Computed values

formula	space group	case	functional	remark	conduction-band effective mass [m_e]	experiment
Ge3Si3N8	P-6	+3% biaxial strain in the (0001) plane	PBE+D3(BJ)	-	0.35	-
Ti₂ZrBa₃O₉	P4mm	under 5 GPa pressure	vdW-DF2	-	0.66	-
Cs2LiSbI6	Fm-3m	-0.75% biaxial strain in the (001) plane	r2SCAN	-	0.36	-
AlGa₂Sb₃	P3m1	-	r2SCAN	-	0.12	-
ilmenite magnesium metatitanate	-	-	LDA	doubtful	3.56	-
Cu2CdZrSe4	I-42m	-	r2SCAN	doubtful	0.78	-
cubic cesium zirconium iodide	-	-	PBEsol	doubtful	0.97	-
GaAlYLaO₆	R3	(0001) biaxial strain, ε = -3%	PBE	-	3.01	-
cubic perovskite yttrium orthoaluminate	Pm3̄m	-	r2SCAN+rVV10	-	0.46	-
AlSiGeNbO₈	I4̄m2	-	optB88-vdW	-	1.69	-
InAl3O6	R-3	R3 order with 12% unlike pairs	PBE	-	0.39	-
GeSi₂N₄	Cc	[001] axis strained uniaxially by -1%	GFN1-xTB (tight binding)	-	0.71	-
indium(III) phosphide	R3̄m	-	LDA	doubtful: the gap is so narrow that the bands may be inverted	0.03	InP (F-43m): electron mass 0.077 m_e (conductivity)
ordered Cd₀.₄Zn₀.₆S₀.₈Se₀.₂	R3m	under 1.5 GPa pressure	WC	-	0.14	-
AuTaN2	R-3m	-	r2SCAN	-	0.32	-
HgBa₂B₂O₆	R3̄m	-	BLYP	-	0.41	-
GaSc₃O₆	R3	(112̄0) in-plane biaxial strain of +3%, no out-of-plane cell relaxation	vdW-DF	doubtful	1.71	-
ordered W₀.₅Mo₀.₅O₃	P4/n	(001) biaxial strain, ε = +0.5%	PBE	-	0.24	-
ScPb2NbO6	Pmm2	-1% biaxial strain in the (010) plane	PBEsol	doubtful	0.78	-
CdSn2O5	Cmcm	on the lattice of ZnSn2O5	PBE	-	0.21	-
Al₃B₅N₈	Cm	[100] axis strained uniaxially by -1%	optB88-vdW	-	0.42	-
Mo2SSe2Te	Cm	+2.4% uniaxial strain along [001]	r2SCAN+D3(BJ)	-	0.60	-
cubic double perovskite BiBa₂SbO₆	-	(001) biaxial strain, ε = +1.2%	PBEsol+D3	-	0.29	-
GeSi₂	P3̄m1	-	LDA	-	0.26	-